DFT results

Task: estimate the r2SCAN meta-GGA result for tetragonal Ru2TaIn [P4/mmm, tetragonal].
Answer: mean atomic volume 16.1 Å^3/atom